crystal; case; method; remark; transition level above valence band of amorphous InGaZnO4 (+4/+2) [eV]
V_O with 2 added H near the a-SiO₂/a-InGaZnO₄ interface; 3.1 Å into the amorphous InGaZnO4 from interface 2; TASK; "one site in one model; the passivant doesn't stay bonded at the defect; an unsure charge correction; the same calculation in HSE06 missed its lab check"; 1.33